First-principles data

* LiTaO3, neutral O vacancy, rhombohedral, charge 0: RPA+ on HSE06's orbitals (remark: this method missed its lab check) formation energy referenced to half an isolated O$_{2}$ molecule 6.95 eV
* ordered Sc$_{0.25}$Ga$_{0.75}$N (Cm, monoclinic), V$_{\mathrm{N}}$, site 2a at 0.06 0 0.71: DD-RSH-CAM (remark: further charges may be stable) photoluminescence linewidth at 300 K for recombination of a conduction-band electron with the defect in charge state +2 0.55 eV